AlBP2, sheet by PET-OMat-S (machine-learned potential) -> average in-plane Young's modulus Y2D 79.49 N/m
WSSe, sheet, biaxial strain ε∥ = +1.5% by GFN1-xTB (tight binding) (remark: without LO-TO splitting) -> highest optical phonon frequency at Γ 414 cm⁻¹